PBEsol on HSE06 geometries gives Al on C's site next to Sn on C's site in C in Fd-3m (charge 0, spin 1/2, about Cs symmetry, nucleus: C with 4 C at 1.50 to 1.62 Å and 1 Al at 2.11 Å, 2.98 Å from the atom with the most spin, mean of 2 alike) a ¹³C isotropic hyperfine parameter a_iso of -9.78 MHz, an axial component b of the carbon-13 hyperfine tensor (A∥ = a + 2b) of 1.37 MHz and a Voronoi spin population of the atom of 0.006 electrons.
PBEsol on HSE06 geometries gives Ni on Si's site in 3C-SiC in F-43m (3C polytype, charge +1, spin 1/2, about C3v symmetry, nucleus: C with 4 Si at 1.89 Å, 4.78 Å from the atom with the most spin, mean of 3 alike) a ¹³C isotropic hyperfine parameter a_iso of 7.42 MHz, an axial component b of the carbon-13 hyperfine tensor (A∥ = a + 2b) of 1.33 MHz and a Voronoi spin population of the atom of 0.012 electrons.